crystal, symmetry, theory, result
Ca3InTe4, P4/nmm, r2SCAN meta-GGA, atomic volume 32.1 A^3/atom
Cu19As2 (10-10) surface, P-3, r2SCAN meta-GGA, work function 4.39 eV
Be3Zn2Te5, C2, r2SCAN meta-GGA, atomic volume 24.9 A^3/atom
lithium perrhenate (LiReO4), P-1, r2SCAN meta-GGA, magnetization M 0.00 μB per atom